Computed values

compound & case & method & remark & E_sol per Be (wurtzite BeO → monoclinic HfO₂) [eV per Be] \\
\hline
a free-standing (-111) film of 6 cation layers cut from monoclinic (P21/c) Hf0.5Zr0.5O2 & Hf and Zr in alternate planes, bare, doped with 1 Be for Hf and 1 O vacancy per 44 Å² cell, dopants in the second cation layer & one-shot HSE06 on r2SCAN+rVV10 orbitals and geometries & not checked against measurements; includes a move of the O vacancy to the surface & 2.498 \\